{"compound": "W(CO)4 → W(CO)3 + CO (gas phase)", "method": "r2SCAN-D4//ωB97X-D3(BJ)", "remark": "not checked against measurements", "bond dissociation energy at 0 K [eV]": 2.12}
{"compound": "the gas-phase dissociation TiF4(NCMe) → TiF4 + MeCN", "system": "NCMe: acetonitrile", "method": "r2SCAN-D4//ωB97X-D3(BJ)", "remark": "not checked against measurements", "bond dissociation energy at 0 K [eV]": 0.53}
{"compound": "splitting of a free S2Cl2 molecule into neutral SSCl and Cl fragments", "system": "parent molecule: disulfur dichloride", "method": "ωB97M-V//ωB97X-D3(BJ)", "remark": "not checked against measurements", "bond dissociation energy at 0 K [eV]": 2.22}
{"compound": "SnH(OH)3 → SnH(OH)2 + OH (gas phase)", "method": "CCSD(T)//ωB97X-D3(BJ)", "remark": "not checked against measurements", "bond dissociation energy at 0 K [eV]": 4.01}
{"compound": "splitting of a free InHCl2 molecule into neutral InHCl and Cl fragments", "method": "CCSD(T)//ωB97X-D3(BJ)", "remark": "not checked against measurements", "bond dissociation energy at 0 K [eV]": 3.92}
{"compound": "the gas-phase dissociation GaCl3(py) → GaCl2(py) + Cl", "system": "py: pyridine", "method": "PBE0-D3(BJ)//ωB97X-D3(BJ)", "remark": "not checked against measurements", "bond dissociation energy at 0 K [eV]": 4.43}
{"compound": "the gas-phase dissociation SnBrI3 → SnBrI2 + I", "method": "r2SCAN-D4//ωB97X-D3(BJ)", "remark": "not checked against measurements", "bond dissociation energy at 0 K [eV]": 2.19}
{"compound": "splitting of a free C2H5Cl molecule into neutral CH3CHCl and H fragments", "system": "parent molecule: chloroethane", "method": "CCSD(T)//ωB97X-D3(BJ)", "remark": "not checked against measurements", "bond dissociation energy at 0 K [eV]": 4.12}
{"compound": "SnH2(OH)2 → SnH2(OH) + OH (gas phase)", "method": "B2GP-PLYP-D3(BJ)//ωB97X-D3(BJ)", "remark": "not checked against measurements", "bond dissociation energy at 0 K [eV]": 3.94}
{"compound": "the gas-phase dissociation BH3(NMe3) → BH3 + NMe3", "method": "B2GP-PLYP-D3(BJ)//ωB97X-D3(BJ)", "remark": "not checked against measurements", "bond dissociation energy at 0 K [eV]": 1.48}
{"compound": "the gas-phase dissociation SnH2(tBu) → SnH(tBu) + H", "method": "B2GP-PLYP-D3(BJ)//ωB97X-D3(BJ)", "remark": "not checked against measurements", "bond dissociation energy at 0 K [eV]": 1.94}
{"compound": "splitting of a free SiHI2 molecule into neutral SiI2 and H fragments", "method": "PBE0-D3(BJ)//ωB97X-D3(BJ)", "remark": "not checked against measurements", "bond dissociation energy at 0 K [eV]": 2.16}
{"compound": "gas-phase dissociation BMe(OH) → BMe + OH", "method": "r2SCAN-D4//ωB97X-D3(BJ)", "remark": "not checked against measurements", "bond dissociation energy at 0 K [eV]": 5.47}
{"compound": "splitting of a free AlBr3(C2H4) molecule into neutral AlBr2(C2H4) and Br fragments", "method": "ωB97M-V//ωB97X-D3(BJ)", "remark": "not checked against measurements", "bond dissociation energy at 0 K [eV]": 3.65}
{"compound": "the gas-phase dissociation MnCl(CO) → MnCl + CO", "method": "ωB97M-V//ωB97X-D3(BJ)", "remark": "not checked against measurements", "bond dissociation energy at 0 K [eV]": 0.60}
{"compound": "gas-phase dissociation Ru(C4H6)(CO) → Ru(CO) + 1,3-C4H6", "system": "ligand: butadiene", "method": "PBE0-D3(BJ)//ωB97X-D3(BJ)", "remark": "not checked against measurements", "bond dissociation energy at 0 K [eV]": 2.58}